Computed values

crystal & symmetry & theory & remark & volume [Å³ per atom] \\
\hline
PtSi2 & Pnnm & MACE-MPA-0 (machine-learned potential) & - & 16.4 \\
Mg4Ag5Sn & P4/mmm & PBEsol & - & 18.4 \\
NbCoPb & F-43m & PBEsol & - & 17.8 \\
SnSe3 & P21/m & r2SCAN & - & 28.8 \\
Al$_3$NiPt$_2$Zr$_3$ & P-62m & r2SCAN & - & 17.1 \\
ZnTi$_8$Sb$_2$ & C2/m & r²SCAN+rVV10 & - & 17.4 \\
TaNbVW & F-43m & PBEsol & - & 16.0 \\
Ru$_7$Ta$_5$ & P-3m1 & PBEsol & - & 15.5 \\
Re$_6$Ta$_5$Si & Cmmm & N12 & - & 15.5 \\
Y$_{3}$MnAl$_{3}$Ge$_{2}$ & P$\bar{6}$2m & PET-OMat-S (machine-learned potential) & not the ground state & 19.7 \\
ordered LiTe$_{0.5}$S$_{1.5}$ & P2$_1$/c & MACE-MPA-0+D3(BJ) (machine-learned potential) & - & 18.8 \\
SnNiRhLaAs & P4/nmm & PBEsol & - & 18.8 \\
SnPdNi$_5$Sr$_2$ & Cm & HSE06 & - & 17.5 \\
Mg5Zn4 & I4/mmm & PET-MAD-S 1.6 (machine-learned potential) & - & 18.1 \\
Pb$_4$Ca$_2$TeSe$_3$S$_2$ & Pmm2 & r2SCAN & - & 28.6 \\
Cd2HgSSe2 & Cmc21 & Stillinger-Weber (force field) & - & 26.8 \\